First-principles data

Calculations on rutile TiO2 with 2 Ga for Ti and 1 O vacancy in 8 formula units (lowest arrangement found, (110) film at 0% biaxial strain, space group Cm, the ideal rutile cell's axes a ≤ b) with PBEsol on r2SCAN+rVV10 geometries (remark: not checked against measurements; for one orientation of the dopants) yield a mean Born effective charge of Ga along a of 3.22 e, a mean Born effective charge of Ga along b of 3.22 e, a mean Born effective charge of Ga along c of 3.99 e, a mean Born effective charge of Ti along a of 5.80 e, a mean Born effective charge of Ti along b of 5.80 e and a mean Born effective charge of Ti along c of 6.64 e.

With PBE0-D3(BJ), we obtain for the gas-phase reaction HfCp(OEt)3 → HfCp(OEt)2 + OEt (remark: not checked against measurements) a bond dissociation enthalpy at 298 K of 444.4 kJ/mol and a reaction entropy at 298 K and 1 bar of 194 J/(mol K).

With ωB97M-V//ωB97X-D3(BJ), we obtain for gaseous Fe(CO)3(N2)⁺ (quartet, cation of: tricarbonyl(dinitrogen)iron) (remark: a ground state's spin is unsure) an electronic energy of the doublet relative to the quartet of 0.23 eV.

With HSE06 on r2SCAN geometries, we obtain for the (0001) extrinsic stacking fault in hexagonal GaP [P6₃mc, No. 186] (remark: not checked against measurements) a fault energy of -64.3 mJ/m².

Calculations on charge-compensated Al/Gd co-doped polar orthorhombic HfO₂ (Pca2_1) with Al on 3.12% and Gd on 3.12% of cation sites and vacancies on 1.56% of O sites (stress-free, one quasi-random Hf30AlGdO63 cell, uniform polarization reversal with the polar and spacer layers swapping roles) with DFT (PBEsol) (remark: not checked against measurements; another path to the same state is lower) yield a switching barrier of 80.2 meV per formula unit.

Calculations on zinc blende Zn0.67Mg0.33O with uncompensated vacancies on 2.08% of the O sites (stress-free, one quasi-random Zn32Mg16O47 cell) with r2SCAN+rVV10 yield a volume per cation site of 23.19 Å³.

Calculations on MoO2Cl2 adsorbed on a full inhibitor layer of butylamine (bound by BuNH2 + OH* → C4H10N* + H2O; 3.6 per nm²) on amorphous Al₂O₃ film surface with an areal OH density of 7.2/nm² (1.11 nm² cell, gas at 10 Pa) with transition-state theory on r2SCAN+rVV10 (remark: not checked against measurements; one patch of a glass that a learned potential made; the slab has a lower form; with estimated vibrations) yield a log10 of the equilibrium fractional coverage by the intact molecule, ignoring reactions (400 °C) of -6.4.

Calculations on the gas-phase abstraction RhCl(CO)2 + CH3 → Rh(CO)2 + CH3Cl with ωB97M-V//ωB97X-D3(BJ) (remark: this method missed its lab check on transition metals' reaction enthalpies) yield a reaction enthalpy at 298 K of -3.1 kJ/mol, a Gibbs energy of reaction at 100 °C and 1 bar of -1.8 kJ/mol, a Gibbs energy of reaction at 200 °C and 1 bar of -0.9 kJ/mol, a Gibbs energy of reaction at 300 °C and 1 bar of 0.1 kJ/mol and a Gibbs energy of reaction at 400 °C and 1 bar of 1.4 kJ/mol.

Calculations on an isolated SnO₂(001) slab of 7 cation planes built from the α-PbO₂-like Pbcn phase (indexed on a 4.7 × 5.7 × 5.2 Å cell, bare) with r2SCAN+rVV10 (remark: this method missed its lab check) yield a change from the bulk in the spacing between cation layers 1 and 2 (counted from the surface, mean of both faces) of -0.4 %, a change from the bulk in the spacing between cation layers 2 and 3 (counted from the surface, mean of both faces) of 0.3 % and a change from the bulk in the spacing between cation layers 3 and 4 (counted from the surface, mean of both faces) of -0.1 %.

With r2SCAN-D4//ωB97X-D3(BJ), we obtain for the gas-phase ion-pair formation e⁻ + Co(CO)2(NO)(OH2) → Co(CO)(NO)(OH2)⁻ (as loosely held pieces) + CO⁺ + e⁻ (remark: not checked against measurements) a thermochemical threshold energy at 0 K of 14.42 eV.

Calculations on the reaction Si2H6 → SiH2(SiH3)* + H* (opening one of the surface's Si-Si bonds) on silicon (100) surface, 2×1 dimer reconstruction, with one chlorine atom on each dimer atom (1.18 nm² cell, gas at 10 Pa) with transition-state theory on r2SCAN+rVV10 (remark: this method missed its lab check on sticking probabilities; a higher saddle may lie on the way; a lower, reacted state exists; the product can fall back, so it assumes a further step that takes 1 s; with estimated vibrations) yield a log10 of the net rate per site in s⁻¹, ignoring competing reactions (150 °C) of -23.1, a log10 of the net rate per site in s⁻¹, ignoring competing reactions (250 °C) of -19.3, a log10 of the net rate per site in s⁻¹, ignoring competing reactions (350 °C) of -18.1 and a log10 of the net rate per site in s⁻¹, ignoring competing reactions (450 °C) of -17.4.

With ωB97M-V//ωB97X-D3(BJ), we obtain for GaH₂Br⁺ → H⁺ + GaHBr in the gas phase (remark: not checked against measurements) a dissociation energy at 0 K of 6.65 eV.

With DFT (PBEsol), we obtain for the rutile modification of TiO₂ ((110) film at -3% biaxial strain, space group Imma, the ideal rutile cell's axes a ≤ b, single domain at 0 K and fixed strain) (remark: the same calculation in r2SCAN+rVV10 missed its lab check; functionals give different space groups; undoped rutile TiO2 comes out much too soft) a permittivity between fields of ±1 MV/cm (normal to the film) of 66.3, a polarization induced by 1 MV/cm (normal to the film) of 5.79 μC/cm² and an energy density stored at 1 MV/cm (normal to the film) of 2.92 J/cm³.

With PBEsol ΔSCF on r2SCAN geometries, we obtain for an O atom (bonded to 1 Hf at 2.11 Å and 3 W at 2.12 to 2.18 Å; 2.8 Å from the defect's centre; 1.2 Å outside the electrode's outer plane) at a W vacancy (in the electrode's outer plane) in a stack of (010)-oriented monoclinic HfO₂ between (110)-oriented tungsten electrodes with an additional 5.6 oxygen atoms per square nanometre (remark: atoms' shifts narrowly missed their lab check; one small model of the interface; the oxide's binding energies are probably too high) a core-level O 1s binding energy (from the Fermi level, calibrated to one measured line) of 532.01 eV.

With r2SCAN + dilute-defect thermodynamics, we obtain for interstitial Al in PtAl [P213] (remark: not checked against measurements; a host atom left its site as it relaxed; may not be converged with the cell's size) an effective formation energy at low temperature (stoichiometric crystal) of 4.80 eV.

Calculations on the reaction Mo(NMe2)4 → C8H23MoN4* + H* (by C-H scission; Mo(NMe2)4 = tetrakis(dimethylamido)molybdenum) at a full inhibitor layer of aniline (bound by aniline → C6H6N* + ½ H2; 2.0 per nm²) on W (110), bare (1.48 nm² cell, gas at 10 Pa) with transition-state theory on optB88-vdW//r2SCAN+rVV10 (remark: not checked against measurements; an unconfirmed saddle; assumes that the H is carried off; with estimated vibrations) yield a log10 of the net rate per site in s⁻¹, ignoring competing reactions (150 °C) of -1.3, a log10 of the net rate per site in s⁻¹, ignoring competing reactions (250 °C) of -2.3 and a log10 of the net rate per site in s⁻¹, ignoring competing reactions (350 °C) of -2.9.